Calculated properties

crystal	space group	method	result
triclinic C14H14O2S2	P-1, No. 2	HSE06	calculated E_g 3.7 eV
tetragonal Mo2Pd3	I4/mmm, No. 139	r2SCAN	C_abs/V of a small sphere in water (400–700 nm) 11 μm²/μm³; C_abs/V of a small sphere in water (700–1350 nm) 2.8 μm²/μm³
cubic Ba2ZnTaO6	Fm-3m, No. 225	r2SCAN	electric field gradient V_zz at Ba 0.00 ×10²¹ V/m²; electric field gradient V_zz at Zn 0.00 ×10²¹ V/m²; electric field gradient V_zz at Ta 0.00 ×10²¹ V/m²; electric field gradient V_zz at O 4.32 ×10²¹ V/m²; O quadrupolar asymmetry parameter η_Q 0.00; magnitude of e²qQ/h at the O site 2.67 MHz
monoclinic CdSnAsP	Cc, No. 9	r²SCAN+rVV10	linear pressure coefficient of E_g 73.5 meV/GPa; calculated volume deformation potential of the band gap a_V -4.59 eV; calculated V(∂E_g^dir/∂V) -4.59 eV; bulk modulus 62.5 GPa
hexagonal Ti6Sn5	-	r2SCAN	L* value 73; CIELAB a* (+ red, − green) 3; CIE 1976 b* coordinate 0.00; C*_ab 3
Ba2In3Bi4	Cmce	r²SCAN+rVV10	mean Bader effective charge Q_B of Ba 1.26 e; mean Bader effective charge Q_B of In 0.13 e; mean Bader effective charge Q_B of Bi -0.73 e
orthorhombic Ag5AuIn2	Pbam, No. 55	r2SCAN	cell volume per atom 18 Å3/atom
tetragonal FePd12Cu3	P4/mmm, No. 123	r2SCAN	E_f -0.1 eV/atom
rhombohedral Sr14Al8Ge3	R-3, No. 148	r2SCAN	average Bader volume per Sr atom 24.1 Å3; average Bader volume per Al atom 41.8 Å3; average Bader volume per Ge atom 52.6 Å3
orthorhombic Cs3KTe4	Immm, No. 71	r²SCAN+rVV10	average electron effective mass 0.39 m₀
monoclinic C12H8FeMoN2O4	P2_1/m, No. 11	r²SCAN+rVV10 shifted to the HSE06 gap	calculated absorption threshold measured from the band-gap energy 0.04 eV; direct absorption onset at α = 10 μm⁻¹ 1.73 eV; α_direct at λ = 589 nm 15 per μm; photovoltaic efficiency limit of a 0.5 μm film from direct optical transitions 27.8 %
tetragonal Rh2FeAl	P4/mmm, No. 123	r2SCAN	Rh 4d partial density of states at the Fermi level per eV per Rh atom 0.27; Fe 3d partial density of states at the Fermi level per eV per Fe atom 0.71; Al 3p partial density of states at the Fermi level per eV per Al atom 0.13
orthorhombic BiSc2NbO8	Cmmm, No. 65	r2SCAN	stiffness coefficient c11 430 GPa; stiffness coefficient c12 18.0 GPa; stiffness coefficient c13 136 GPa; stiffness coefficient c22 317 GPa; stiffness coefficient c23 128 GPa; stiffness coefficient c33 377 GPa
rhombohedral Tl3PbIn3Br8	R-3m, No. 166	r²SCAN+rVV10	average Bader volume per Tl atom 33.0 Å3; average Bader volume per Pb atom 25.4 Å3; average Bader volume per In atom 31.8 Å3; average Bader volume per Br atom 39.5 Å3
monoclinic Ni2MnSe4	C2/m, No. 12	r2SCAN	bulk elastic modulus 66 GPa
orthorhombic Rb2BaCdP2	Pmc2_1, No. 26	r²SCAN+rVV10	E_hull 16 meV atom⁻¹; crystal binding energy relative to isolated atoms 2.74 eV/atom; calculated density 4.30 g/cc